* monoclinic Sr₂ZrHfO₆ (space group C2/m, #12): SOGGA11 (remark: doubtful) hole mass (harmonic mean over directions) 2.243 m_e
* tetragonal MnAl₂ (space group P4/mmm, #123), spins parallel: DFT-PBEsol lattice constant a 4.203 Å, lattice constant c 2.636 Å, density 3.884 g/cm³, mean distance to the nearest neighbour 2.481 Å
* rhombohedral Pb₂SnMgTe₄ (space group R3̄m, #166): DFT-PBEsol volume 31 Å³/atom
* tetragonal AgGaS₂ (space group P4̄m2, #115), on the lattice of AgGaSe2: vdW-DF-cx elastic constant C33 52.51 GPa, elastic constant C44 20.70 GPa, Poisson's ratio (Hill average) 0.239, longitudinal speed of sound in a polycrystal 3.642 km/s, transverse speed of sound in a polycrystal 2.132 km/s, elastic Debye temperature 240.4 K; vs experimental value: unstrained AgGaS2 (I-42d): Poisson's ratio 0.37, Debye temperature 255 K (T → 0 K)
* orthorhombic Sc₂O₃ (space group Pbca, #61), +3.6% biaxial strain in the (100) plane, other dimensions held: DFT-r2SCAN computed band gap 4.3 eV; vs experimental value: unstrained Sc2O3 (Ia-3): band gap 5.7 eV
* orthorhombic Mn₃Ga₄ (space group Immm, #71): MACE-MPA-0 (machine-learned potential) volume 14 Å³/atom
* Ca2GeF8 (space group C2/m): DFT-PBEsol formation energy -3.3 eV/atom
* Ti7Cr (space group I4/mmm): r2SCAN+rVV10 density of states within about 0.2 eV of the Fermi level 1.724 states/eV per atom